With LDA, we obtain for CoCu3 [Pm-3m] (spins up-up-down-down) a largest local spin magnetic moment μ_spin of 1.049 Bohr magnetons and an energy relative to the state initialized with parallel spins of 30.69 meV per Co atom.